Calculated properties

[scalar-relativistic Hartree-Fock] free pair of neutral chlorine and tantalum atoms, lowest state identified, spin-unrestricted SCF (remark: unlike r2SCAN's): number of unpaired electrons (n_α − n_β) at r = 1.2 Å = 2, number of unpaired electrons (n_α − n_β) at r = 1.3 Å = 2, number of unpaired electrons (n_α − n_β) at r = 1.4 Å = 2, number of unpaired electrons (n_α − n_β) at r = 1.5 Å = 2, number of unpaired electrons (n_α − n_β) at r = 1.6 Å = 2, number of unpaired electrons (n_α − n_β) at r = 1.8 Å = 2
[PBE0-D3(BJ)/SMD//B3LYP-D4] reaction Si(OH)3-OZr(OH)3 + HF (aqueous Si–O cleavage, Zr silicate cluster model), 3 added explicit waters, c(etchant) = 1 mol/L, along the associative path (remark: this method missed its lab check; includes the metal's uptake of water; the metal may hold too few waters; forms with a further bridge, which can be much lower, were left out): Gibbs free energy of the reactant complex relative to the separated reactants at 25 °C = -41.9 kJ/mol, Gibbs free energy of the first transition state (Si-F bond formation and H transfer) relative to the separated reactants at 25 °C = 27.9 kJ/mol, Gibbs free energy of the intermediate (adduct) relative to the separated reactants at 25 °C = -13.4 kJ/mol, Gibbs free energy of TS2 (Si–O bond cleavage) relative to the separated reactants at 25 °C = 8.3 kJ/mol, product-complex free energy at 25 °C, referenced to the free reactants = -18.3 kJ/mol